monoclinic PtPdIn [C2/m] by GGA-PBEsol -> electron-phonon resistivity at 300 K 7.6 μΩ-cm
tetragonal RuIrGe2 [P4/mmm] by HSE -> V/N 13.9 Å³/atom
tetragonal NiGa2Se4 [I-4] by GGA-PBEsol -> DOS within ~0.2 eV of E_F 0.695 states/eV per atom, electron spin polarization in an energy window around E_F -34.22 %, largest single-site spin moment (m_max) 0.827 μ_B
tetragonal AgScS2 [P-4m2] by GGA-PBEsol -> minimum optical phonon frequency ω_min at the Γ point (imaginary modes negative) 39.02 cm-1, mean high-frequency relative permittivity 7.016, static refractive index n(0) averaged over directions 2.649, Δn (n_e − n_o) 0.003
Ba2Sb2O2Te3 [C2/m] by HSE -> calculated band gap 1.16 eV
tetragonal Sc4RuCo [I422] by r²SCAN -> a-axis lattice constant 6.311 Å, lattice parameter c 5.774 Å, density 4.907 g/cm³, avg. NN distance r_NN 2.732 Å
orthorhombic Ru2C [Pnnm] by HSE -> V/N 11.1 Å³/atom
rhombohedral ordered Mg0.2Zn0.8O [R-3m] by GGA-PBEsol -> Voigt–Reuss–Hill shear modulus 75.08 GPa, modulus of elasticity (Hill average) 197.8 GPa, elastic stiffness c11 295.3 GPa, elastic stiffness c12 128.4 GPa, elastic stiffness c13 117.8 GPa